Calculated properties

reaction Ru(dmbd)(CO)3* → Ru(dmbd)(CO)2* + CO* on Ru(0001), dmbd: 2,3-dimethylbutadiene; r2SCAN+rVV10//rev-vdW-DF2 (remark: this method puts whole depositions too far uphill; a ligand is bound by another atom than usual); surface reaction energy ΔE, each adsorbate in its own cell -0.44 eV
clean (110) surface of molybdenum, reaction C4H10O3P* → C4H10O2P* + O* at a full inhibitor layer of butylphosphonic acid (bound by BuPO3H2 → PC4H10O3* + ½ H2; 5.9 per nm²), in-plane cell area 1.54 nm²; RPBE//r2SCAN+rVV10 (remark: r2SCAN+rVV10 missed its lab check on layers' densities and losses; other bonds change too; the products may lie far above their lowest places); reaction energy ΔE, products in the adsorbed state 0.40 eV